Simulation summary

When cubic AlYLaMg (F-43m) is calculated with r2SCAN-L, the volume is 27 Å3/atom.

When tetragonal GaAgPt2 (P4/mmm) is calculated with r²SCAN, the volume is 15 Å3/atom.